Ge(100)-(2×1), with one H on each dimer atom, after adsorbing 3.1 O per nm², 1.28 nm² cell / HSE06//r2SCAN+rVV10 (remark: a rebuilt layer, which a real surface needn't reach; r2SCAN+rVV10 missed its lab check on level shifts) / highest occupied level of the slab's upper half (relative to vacuum) -5.26 eV / lowest unoccupied level of the slab's upper half (relative to vacuum) -3.42 eV
(10-10) surface of β-Si$_{3}$N$_{4}$ bearing 4.5 NH$_{2}$ and 4.5 NH per nm², after 0.8 NH$_{2}$ per nm² were replaced by Br, 1.32 nm² cell / r2SCAN+rVV10 / highest occupied level of the slab's upper half (relative to vacuum) -5.15 eV / lowest unoccupied level of the slab's upper half (relative to vacuum) -0.88 eV
anatase TiO$_{2}$(001) fluorinated with 4.7 terminal F nm⁻², plus 1.6 HF nm⁻² adsorbed, 1.28 nm² cell / HSE06//r2SCAN+rVV10 (remark: a rebuilt layer, which a real surface needn't reach) / highest occupied level of the slab's upper half (relative to vacuum) -9.10 eV / lowest unoccupied level of the slab's upper half (relative to vacuum) -5.18 eV
initially bare Si0.5Ge0.5(100), with buckled dimers (p(2×2)), after adsorbing 3.3 H per nm², 1.23 nm² cell / r2SCAN+rVV10 (remark: one random arrangement of the alloy; this method missed its lab check on level shifts) / highest occupied level of the slab's upper half (relative to vacuum) -5.14 eV / lowest unoccupied level of the slab's upper half (relative to vacuum) -4.41 eV
bare 4H-SiC(11-20) surface, 1.07 nm² cell / r2SCAN+rVV10 / highest occupied level of the slab's upper half (relative to vacuum) -5.64 eV / lowest unoccupied level of the slab's upper half (relative to vacuum) -4.63 eV
GaN(0001) with a 3:4 F:top-layer Ga ratio, after substitution of 2.9 N nm⁻² by 3 F apiece, 1.05 nm² cell / r2SCAN+rVV10 (remark: a rebuilt layer, which a real surface needn't reach; the polar slab has an unscreened field) / highest occupied level of the slab's upper half (relative to vacuum) -8.53 eV / lowest unoccupied level of the slab's upper half (relative to vacuum) -5.16 eV
α-quartz SiO2(10-10) with 7.6 vicinal silanols per nm², after replacing 7.6 OH per nm² by F, 1.31 nm² cell / r2SCAN+rVV10 / highest occupied level of the slab's upper half (relative to vacuum) -9.54 eV / lowest unoccupied level of the slab's upper half (relative to vacuum) -2.07 eV
AlN(10-10):NH$_{2}$,H (one NH$_{2}$ per top Al, one H per top N) with 2.2 NH$_{2}$ nm⁻² → Br, 0.93 nm² cell / HSE06//r2SCAN+rVV10 / highest occupied level of the slab's upper half (relative to vacuum) -6.61 eV / lowest unoccupied level of the slab's upper half (relative to vacuum) -1.46 eV
fluorinated monoclinic HfO2(001), with 7.6 bridging F per nm², 1.05 nm² cell / r2SCAN+rVV10 / highest occupied level of the slab's upper half (relative to vacuum) -8.10 eV / lowest unoccupied level of the slab's upper half (relative to vacuum) -3.29 eV
previously adsorbate-free (111) face of Cu$_{2}$O loaded with 0.8 HCl per square nanometer, 1.24 nm² cell / HSE06//r2SCAN+rVV10 (remark: a rebuilt layer, which a real surface needn't reach) / highest occupied level of the slab's upper half (relative to vacuum) -5.54 eV / lowest unoccupied level of the slab's upper half (relative to vacuum) -5.07 eV
restructured clean m-ZrO$_{2}$(001) after adsorption of 2.8 HBr molecules per nm², 1.07 nm² cell / HSE06//r2SCAN+rVV10 (remark: a rebuilt layer, which a real surface needn't reach) / highest occupied level of the slab's upper half (relative to vacuum) -7.86 eV / lowest unoccupied level of the slab's upper half (relative to vacuum) -3.18 eV
initially bare α-Al2O3(0001), after replacing 5.1 O per nm² by S, 1.37 nm² cell / r2SCAN+rVV10 (remark: a rebuilt layer, which a real surface needn't reach) / highest occupied level of the slab's upper half (relative to vacuum) -6.38 eV / lowest unoccupied level of the slab's upper half (relative to vacuum) -3.69 eV
initially clean rutile GeO$_{2}$(110) with 8.4 adsorbed HCl molecules per nm², 1.07 nm² cell / HSE06//r2SCAN+rVV10 (remark: sensitive to the slab's thickness) / highest occupied level of the slab's upper half (relative to vacuum) -7.75 eV / lowest unoccupied level of the slab's upper half (relative to vacuum) -5.13 eV
initially bare rutile SnO2(110), after replacing 0.8 O per nm² by 2 Br each, 1.29 nm² cell / r2SCAN+rVV10 (remark: sensitive to the slab's thickness) / highest occupied level of the slab's upper half (relative to vacuum) -7.32 eV / lowest unoccupied level of the slab's upper half (relative to vacuum) -6.43 eV
diamond(100)-(2×1):H (one H on each dimer atom) with 4.0 HF/nm² adsorbed, 1.01 nm² cell / r2SCAN+rVV10 (remark: a rebuilt layer, which a real surface needn't reach; this method missed its lab check on level shifts) / highest occupied level of the slab's upper half (relative to vacuum) -5.22 eV / lowest unoccupied level of the slab's upper half (relative to vacuum) -0.85 eV
I/Si(100), coverage 3.4 I nm⁻², adsorbed on the clean p(2×2) buckled-dimer reconstruction, 1.18 nm² cell / HSE06//r2SCAN+rVV10 (remark: r2SCAN+rVV10 missed its lab check on level shifts) / highest occupied level of the slab's upper half (relative to vacuum) -5.70 eV / lowest unoccupied level of the slab's upper half (relative to vacuum) -4.61 eV